First-principles data

At the PET-OMat-S (machine-learned potential) level, Cd6 S2 Se3 Te1 [P3m1, no. 156] shows an incompressibility of 45 GPa. According to PET-OMat-S (machine-learned potential), Ru1 Ti4 [R-3m, no. 166] has an incompressibility of 132 GPa. According to DFT-PBEsol, Mo2 Ti3 [R-3m, no. 166] has an incompressibility of 164 GPa. At the DFT-PBEsol level, Al1 Bi3 Ga3 P1 [Amm2, no. 38] shows an incompressibility of 47 GPa. At the PET-OMAD-S (machine-learned potential) level, Fe1 Ti1 [R-3m, no. 166] shows an incompressibility of 186 GPa. According to MACE-MPA-0 (machine-learned potential), Cu1 K4 O2 Rb1 Te1 [P4/mmm, no. 123] has an incompressibility of 21 GPa. At the DFT (r2SCAN) level, In5 N3 P2 [R-3m, no. 166] shows an incompressibility of 127 GPa. At the DFT-PBEsol level, Be1 Cd1 P4 Si1 Sn1 [I-4, no. 82] shows an incompressibility of 79 GPa. At the DFT-PBEsol level, orthorhombic FeS2 (under 4 GPa pressure) shows an incompressibility of 192 GPa. In the lab, FeS2 (marcasite, Pnnm) at ambient pressure shows a bulk modulus of 146.5 GPa (298 K, DAC XRD compression). At the PET-OMAD-S (machine-learned potential) level, Pb1 Se1 Te1 Zn1 [Cc, no. 9] shows an incompressibility of 33 GPa. According to DFT-PBEsol, δ-NiIn has an incompressibility of 138 GPa. At the PET-OMat-S (machine-learned potential) level, Ti2W2C3 [Imm2] shows an incompressibility of 269 GPa. At the SevenNet-0+D3(BJ) (machine-learned potential) level, PbCd3S4 [I-42m] shows an incompressibility of 50 GPa. At the PET-MAD-S 1.6 (machine-learned potential) level, Cu2ZnGeSe2STe [P1] shows an incompressibility of 63 GPa. At the DFT-PBEsol level, In4 Ni1 Rh2 [I4/mmm, no. 139] shows an incompressibility of 134 GPa. According to DFT-PBEsol, Co1 Li3 O4 [Cmmm, no. 65] (remark: not the ground state) has an incompressibility of 109 GPa. At the PET-MAD-S 1.6 (machine-learned potential) level, Bi1 Cs1 H1 Sc1 [P3m1, no. 156] shows an incompressibility of 21 GPa. According to hybrid DFT (HSE06), Ga2 In1 Na1 S4 [I4/m, no. 87] has an incompressibility of 31 GPa. According to DFT-PBEsol, La1 Rb1 Se1 Te1 [R3m, no. 160] has an incompressibility of 30 GPa. According to DFT-PBEsol, Ca9 Se1 Te2 [C2/m, no. 12] has an incompressibility of 23 GPa. At the MACE-MPA-0 (machine-learned potential) level, Ta2GeSi3 [Cm] shows an incompressibility of 166 GPa. At the DFT-PBEsol level, P1 Pd1 Sc1 [F-43m, no. 216] shows an incompressibility of 131 GPa. At the PET-OMat-S (machine-learned potential) level, Al2 Ga1 Ta1 [I4/mmm, no. 139] shows an incompressibility of 128 GPa. At the SevenNet-l3i5 (machine-learned potential) level, B1 Ca1 Pt3 [P4mm, no. 99] shows an incompressibility of 156 GPa. According to MACE-MPA-0 (machine-learned potential), Au2 Nb2 W1 [I4/mmm, no. 139] has an incompressibility of 155 GPa. According to MACE-MPA-0 (machine-learned potential), Pd2 Pt1 Ti1 [P4/mmm, no. 123] has an incompressibility of 207 GPa. At the DFT (LDA) level, MgPbSSe [P-6m2] shows an incompressibility of 66 GPa. According to PET-OMAD-S (machine-learned potential), Ca7MgSi4 [P-43m] has an incompressibility of 40 GPa. At the SevenNet-l3i5 (machine-learned potential) level, Zr6CB5 [P4/mmm] shows an incompressibility of 180 GPa. At the DFT (r2SCAN) level, Cd3 Hg1 Se4 Sn4 [P3m1, no. 156] shows an incompressibility of 12 GPa. According to rVV10, Cl2 F1 Pb1 Tl1 [P21/m, no. 11] has an incompressibility of 23 GPa. According to DFT-PBEsol, Rh3 Ru1 [Pm-3m, no. 221] has an incompressibility of 310 GPa.